DFT results

| Formula | System | Theory | Remark | Scandium-45 quadrupole coupling constant (QCC) [MHz] |
|---|---|---|---|---|
| wurtzite aluminium nitride | Sc at the Al position neighboring Li at the Al position, charge +1, spin 3/2, about Cs symmetry, nucleus: Sc with 4 N at 2.03 to 2.08 Å, part of the defect, 3.02 Å from the atom with the most spin | PBEsol on HSE06 geometries | not checked against measurements | -8.66 |